Calculated properties

Calculations on the germanium-hydrogen pair (Ge_Si–Hᵢ) in 4H-silicon carbide [P6₃mc, no. 186] (4H polytype, charge 0, spin 1/2, on the quasi-cubic site of Si, about Cs symmetry, nucleus: C with 4 Si at 1.88 to 1.90 Å, 2.3 Å from the atom with the most spin) with hybrid DFT (HSE06) (remark: this charge is never the stable one) yield an A(¹³C) principal value (smallest in magnitude) of 12.3 MHz, a middle principal component of the carbon-13 HFC tensor (ordered by magnitude) of 12.7 MHz, a principal ¹³C hyperfine coupling constant of largest magnitude of 26.6 MHz and a core spin-polarisation contribution to the ¹³C Fermi contact term of -4.16 MHz.
Calculations on the magnesium-hydrogen pair (Mg_Al–Hᵢ) in theta-alumina (most stable geometry for each charge state) with DD-r²SCAN (remark: the pair may not be bound; not checked against measurements) yield a min eig(P_ij), elastic dipole tensor, q = -2, E_F − E_VBM = 0 (positive for expansion) of 12.6 eV, a P_2 (principal elastic dipole components ordered P_1 ≤ P_2 ≤ P_3, positive = expansive), q = -2, E_F = E_VBM of 13.7 eV and a most positive principal value of the elastic dipole tensor for charge state -2, Fermi level pinned at the VBM (positive for an expansive defect) of 18.7 eV.